Mg4HgSeTe4 (I-4) by PBEsol -> Debye temperature from elastic wave velocities 174.4 K
CaTlSbCl6 (P312) by PBEsol -> Debye temperature from elastic wave velocities 136.2 K
Ga2AlAs3 (gallium aluminum arsenide) (C2) by PET-OMAD-S+D3(BJ) (machine-learned potential) -> Debye temperature from elastic wave velocities 326.2 K
Cd2HgZn3Te6 (cadmium mercury zinc telluride) (P31m) by r2SCAN -> Debye temperature from elastic wave velocities 182.4 K
HfZrPd2Ge2 (Pmn21) by GAM -> Debye temperature from elastic wave velocities 388.2 K
TiAg2Cu3Al4 (Cm) by PBEsol -> Debye temperature from elastic wave velocities 293.8 K
Sc3PTe (P2_1/m) by PBEsol -> Debye temperature from elastic wave velocities 369.6 K
Hf3In5 intermetallic (Cmmm) by PET-OMAD-S (machine-learned potential) -> Debye temperature from elastic wave velocities 237.4 K
BaSrSnTiO6 (F-43m) by rigid-ion Morse (force field) -> Debye temperature from elastic wave velocities 537.4 K
ordered AlSb0.5P0.5 (P-4m2) by SOGGA11 -> Debye temperature from elastic wave velocities 344.6 K
SnGe4C (Cm) by PET-OMAD-S (machine-learned potential) -> Debye temperature from elastic wave velocities 320.1 K
NiSiO3 (C2/c) by PBEsol -> Debye temperature from elastic wave velocities 551.3 K
Mn3Al3Si2Ge (Fmm2) by r2SCAN -> Debye temperature from elastic wave velocities 719.1 K
Sn3PtTe8 (tin platinum telluride) (P-3m1) by MACE-MPA-0 (machine-learned potential) -> Debye temperature from elastic wave velocities 112.5 K
Y2IrSi2 (yttrium iridium silicide) (C2/m) by PBEsol -> Debye temperature from elastic wave velocities 392.2 K
VNi2Zn intermetallic (P4/mmm) by PBEsol -> Debye temperature from elastic wave velocities 472.1 K
Nb3Ir5 intermetallic (Amm2) by r2SCAN -> Debye temperature from elastic wave velocities 391.4 K
HfNb3CN2 (Imm2) by PBEsol -> Debye temperature from elastic wave velocities 570.7 K
Sc2IrNi2Pt (C2/m) by r2SCAN -> Debye temperature from elastic wave velocities 354.1 K
Ga4Al2P3Sb2As (R3) by PET-OMat-S (machine-learned potential) -> Debye temperature from elastic wave velocities 333.3 K
Ni6Co5Al intermetallic (Immm) by EAM (force field) -> Debye temperature from elastic wave velocities 409.6 K
Ti4Cu5Ag intermetallic (Cmmm) by PET-OMat-S (machine-learned potential) -> Debye temperature from elastic wave velocities 302.4 K
Ni3PdAu2Zn2 intermetallic (Fmmm) by SevenNet-l3i5 (machine-learned potential) -> Debye temperature from elastic wave velocities 263.5 K
SnHgMg2S3Te (Imm2) by PET-OMat-S (machine-learned potential) -> Debye temperature from elastic wave velocities 161.1 K